DFT results

When Co migration by the vacancy mechanism in Ni2Al3 [P-3m1] (on Ni's site, paired with a vacancy of Ni) is calculated with r2SCAN meta-GGA (remark: not checked against measurements; activation energies built on it missed their lab check), the barrier to migration parallel to the (001) plane is 2.67 eV, the upper-bound activation energy for migration in three dimensions is 2.73 eV and the peak energy of the highest impurity–vacancy exchange step, measured from the most strongly bound impurity–vacancy pair is 2.67 eV.

When antimony diffusion via vacancies in AlTi₂C [#194] (substitutional on the Al site, paired with V_Al) is calculated with r2SCAN meta-GGA (remark: not checked against measurements; activation energies built on it missed their lab check), the barrier to migration parallel to the (001) plane is 0.93 eV and the peak energy of the highest impurity–vacancy exchange step, measured from the most strongly bound impurity–vacancy pair is 0.75 eV.

We ran r2SCAN meta-GGA on titanium diffusion via vacancies in TiSi [#62] (self-diffusion, lattice parameters b < c < a) (remark: not checked against measurements; activation energies built on it missed their lab check) and found that its 3D migration barrier is 3.54 eV.

When sulfur diffusing interstitially in sinoite (Si₂N₂O) (path: the lowest for long-range travel along one line, charge -2) is calculated with GGA-PBEsol (remark: not checked against measurements), the migration energy is 0.85 eV, the activation volume for migration (positive when the barrier increases with pressure) is 0.0 Å^3, the strain derivative of the migration barrier for biaxial strain in the (001) plane (tensile positive) is -26 meV/% and the dE_m/dε (uniaxial stress ∥ [100], tensile ε > 0) is -6 meV/%.